First-principles data

DFT (r2SCAN) predicts that Nb2Pd3Ag in P4mm (on the lattice of Hf2Pd3Ag) has an average nearest-neighbour interatomic distance of 2.794 Å and a Nb-site bond length averaged over the 10 nearest neighbours of 2.842 Å.

HSEsol predicts that orthorhombic Rh$_5$Ni in Cmmm, #65 has a calculated energy gap of 0.00 eV.

DFT (PBEsol) predicts that monoclinic CaSnSb$_2$O$_8$ in C2/m, #12 (on the lattice of CaSnAs2O8) has a calculated lowest direct bandgap of 1.238 eV.

PET-OMat-S (machine-learned potential) gives hexagonal YSiGe in P-6m2, #187 (P-6m2 order with 100% unlike pairs) a V/N of 20.5 A^3/atom.

DFT (PBEsol) predicts that tetragonal MnGe$_4$S$_5$ in I4, #79 (spins alternating (001) planes) has a largest on-site spin moment of 4.201 Bohr magnetons.

BEEF-vdW predicts that orthorhombic Sr$_2$TaNO$_3$ in Immm, #71 (at 2 GPa) has a harmonic average of the effective mass of holes over crystal directions of 0.365 mₑ.

PBEsol+U gives tetragonal Li$_2$MnGeSe$_4$ in I-42m, #121 (spins parallel) a largest on-site spin moment of 4.580 Bohr magnetons.

MS0 predicts that V4GaPb in P4/mmm has an optical reflectivity at a wavelength of 589 nm of 51.54 %, a n at 589 nm of 3.879, an extinction coefficient at 589 nm of 2.866, a n at 193 nm of 1.484 and an extinction coefficient at 193 nm of 2.545.